compound  symmetry  method  DOS within ~0.2 eV of E_F [states/eV per atom]  DOS spin polarization near E_F [%]  highest spin moment of any atom [μB]
NbReS2Se2  P-6m2  GGA-PBEsol  0.698  17.40  0.319